Within DFT (PBEsol), Ti2NbAl5 (I4/mmm) (+4.5% shear strain between [100] and [001]) is found to have a density of states within about 0.2 eV of the Fermi level of 0.632 states/eV per atom, an energy relative to the unstrained cell of 11.06 meV/atom and a shear stress of 4.995 GPa. Within DFT (PBEsol), orthorhombic silver gold gallium selenide AgAuGa2Se4 (Aem2, No. 39) is found to have a volume of 25 Å³/atom. Within LAK, gamma-lead tetragermanate (+1.2% [100] uniaxial strain) is found to have a computed band gap of 4.3 eV. Within DFT (PBEsol), CaMnF6 (R-3) is found to have a shear modulus (Hill average) of 15.49 GPa, a Young's modulus (Hill average) of 32.37 GPa, an elastic constant C11 of 29.68 GPa, an elastic constant C12 of -10.46 GPa, an elastic constant C13 of 11.55 GPa and an elastic constant C33 of 43.33 GPa. cubic Mn-Ru compound MnRu (Pm-3m, No. 221) (fixed MnFe cell) was studied in PBEsol+SOC, where its density of states within about 0.2 eV of the Fermi level equals 0.979 states/eV per atom, its largest spin moment on one atom equals 2.388 μB and its largest orbital moment on one atom, in size equals 0.020 μB. Within r²SCAN+D3(BJ), monoclinic tetrabromostannane (SnBr4) (C2/c, No. 15) (under 8 GPa pressure) is found to have a mean electron mass of 0.43 m_e. Within DFT (PBEsol), tetragonal ZrScTi2Ni8Al4 (I4/mmm, No. 139) is found to have a density of states within about 0.4 eV of the Fermi level of 0.704 states/eV per atom. triclinic ordered HgTe0.5S0.5 (P1, No. 1) (+3.6% [100] uniaxial strain) was studied in DFT (PBEsol), where its energy relative to the unstrained cell equals 2.140 meV/atom and its uniaxial stress, positive in tension equals 0.698 GPa. monoclinic dialuminum trisulfide (Al2S3) (C2/c, No. 15) (fixed Al2Se3 cell) was studied in DFT (PBEsol) (remark: doubtful: a control may not isolate what it is meant to, or may not be quite as described), where its computed band gap equals 1.5 eV. In the lab, unstrained Al2S3 (α, P61) shows a band gap of 4.1 eV (300 K). Within WC, MnCrP2 (P63/mmc) is found to have a net moment of 0.3 μB/atom. Within r2SCAN meta-GGA, FePb (P6/mmm) (spins up-up-down) (remark: doubtful) is found to have an energy relative to the parallel start of 255.8 meV per Fe atom. Within DFT (PBEsol), alpha-NbPd3 (+1.2% isotropic strain within the (001) plane) is found to have a reflectance at 589 nm of 54.99 %, a refractive index at 589 nm of 5.137, an extinction coefficient at 589 nm of 2.826, a refractive index at 193 nm of 0.921 and an extinction coefficient at 193 nm of 2.290. Within r2SCAN meta-GGA, tetragonal yttrium copper oxide YCu2O4 (I41/a, No. 88) (+1.5% isotropic strain within the (001) plane) is found to have a strain normal to the (001) plane of -0.868 %. orthorhombic Pt-Ni-Ti-Al compound Pt2Ni3TiAl6 (Amm2, No. 38) (under uniaxial strain of +2.25% in the [100] direction, other dimensions fixed) was studied in SevenNet-0 (machine-learned potential) (remark: doubtful: it relaxed to a cell whose proportions differ from the given one's by over 8%), where its energy relative to the unstrained cell equals 3.984 meV/atom and its uniaxial stress, positive in tension equals 3.913 GPa. Within CHGNet 0.3.0 (machine-learned potential), cubic cobalt nickel oxide CoNi5O8 (F-43m, No. 216) (+1% isotropic strain within the (111) plane) is found to have an energy relative to the unstrained cell of 0.898 meV/atom and a mean in-plane stress, positive in tension of 1.300 GPa. GaAlSe2 (I4/mcm) (+0.5% biaxial strain in the (001) plane) was studied in PET-MAD-S 1.6 (machine-learned potential), where its volume equals 24 Å³/atom.